DFT results

Calculations on a free-standing 1.11 nm thick (001) film of NiSi [Pnma] (16 atomic layers, both faces Si-terminated and cut 0.59 Å above the next Ni layer, with 5.9 F atoms/nm² adsorbed in an ordered layer on the top face) with r2SCAN (remark: not checked against measurements) yield an energy of adsorption per fluorine atom from 1/2 F2, negative when bound, neglecting zero-point vibrations of -4.66 eV.